{"compound": "Mo2Fe2MgO8Cl2", "space_group": "No. 12", "method": "r2SCAN+U", "unsigned quadrupole coupling constant (QCC) of Cl [MHz]": 17.0, "highest ν_NQR(Cl) [MHz]": 9.08}